crystal, case, theory, remark, nearest-neighbour distance from Mn [Å]
manganese interstitial in methylated silica glass (SiCOH) with two methyls per three silicon atoms, "defect charge +1, energetically preferred site of each cell, arithmetic mean over cells", r²SCAN, this method missed its lab check; the glass is a bond-switching model, 2.09